Simulation summary

| formula | symmetry | system | method | remark | result |
|---|---|---|---|---|---|
| NaYCo$_{4}$O$_{8}$ | F$\bar{4}$3m | Co-site Pt (PtCo), 1 in 8 | HSE | doubtful | total spin magnetic moment of the cell 0.005 μB; maximum spin magnetic moment on a single atom 0.014 μB |
| InGa$_{3}$Te$_{3}$Se | P3m1 | Se-site As (AsSe), 1 in 4 | HSE06+D3(BJ) | doubtful | total spin magnetic moment of the cell 0.500 μB; maximum spin magnetic moment on a single atom 0.099 μB |
| 2H-aluminum nitride | - | Al-site Na (NaAl), 1 in 24 | r2SCAN-L | - | total spin magnetic moment of the cell 2 μB; maximum spin magnetic moment on a single atom 0.370 μB |
| MgScCrS4 | Imma | Hf substituting for Sc, 1 in 4 | r2SCAN+rVV10 | doubtful: the moment doesn't fit the electron count, so bands are partly filled on this k-mesh | total spin magnetic moment of the cell 12.79 μB; maximum spin magnetic moment on a single atom 3.056 μB |
| neptunium hexaboride (NpB$_{6}$) | P4/mmm | neutral vacancy on the B sublattice (VB) (site 2 of 2), 28-atom cell | BEEF-vdW | doubtful | total spin magnetic moment of the cell 0.457 μB; maximum spin magnetic moment on a single atom 3.802 μB |
| TiSi$_{7}$C$_{8}$ | P3m1 | C-site N (NC) (site 4 of 8), 12.5% N | B3PW91 | doubtful | total spin magnetic moment of the cell 0.040 μB; maximum spin magnetic moment on a single atom 0.034 μB |
| BaSrGa$_{4}$O$_{8}$ | Imm2 | neutral vacancy on the Ga sublattice (VGa), 28-atom cell | DD-PBE0 | - | total spin magnetic moment of the cell 3 μB |
| wolframite-type MgMoO4 | P2/c | P substituting for O (next to 1 Mg and 2 Mo), 12.5% P | rSCAN | - | total spin magnetic moment of the cell 1 μB; maximum spin magnetic moment on a single atom 0.759 μB |
| Ba3SrNb2O9 | P-3m1 | Sn substituting for Nb, 1 in 4 | GGA-PBEsol | - | total spin magnetic moment of the cell 0.922 μB; maximum spin magnetic moment on a single atom 0.268 μB |
| PdSe$_{6}$Cl$_{2}$ | P2$_{1}$/c | Se-site Sb (SbSe) (site 1 of 3), 1 in 24 | rVV10 | - | total spin magnetic moment of the cell 1 μB; maximum spin magnetic moment on a single atom 0.283 μB |
| magnesium orthosilicate (Mg$_{2}$SiO$_{4}$) | P$\bar{3}$m1 | Mg-site Ga (GaMg) (site 1 of 2), 1 in 12 | AM05+U | - | total spin magnetic moment of the cell 0.998 μB; maximum spin magnetic moment on a single atom 0.466 μB |
| Mg$_{2}$InAl$_{3}$O$_{8}$ | C2/m | Al-site Co (CoAl) (4-fold site), 1 in 6 | r²SCAN | - | total spin magnetic moment of the cell 4 μB; maximum spin magnetic moment on a single atom 3.007 μB |
| Sc5AlN6 | Pmmm | neutral Sc vacancy (site 1 of 3), 48-atom cell | r²SCAN | doubtful: the moment doesn't fit the electron count, so bands are partly filled on this k-mesh | total spin magnetic moment of the cell 1.283 μB; maximum spin magnetic moment on a single atom 0.195 μB |
| Fr2CdSe2 | Ibam | Ga substituting for Cd, 1 in 6 | HSE | doubtful | total spin magnetic moment of the cell 0.500 μB; maximum spin magnetic moment on a single atom 0.141 μB |
| Na$_{3}$InCl$_{6}$ | R3 | neutral Cl self-interstitial (Cl$_{i}$), 30-atom cell | mBJ | - | total spin magnetic moment of the cell 1 μB; maximum spin magnetic moment on a single atom 0.542 μB |
| OsHCl$_{6}$ | C2/m | Os-site Tc (TcOs), 1 in 4 | rVV10 | - | total spin magnetic moment of the cell 0.999 μB; maximum spin magnetic moment on a single atom 1.543 μB |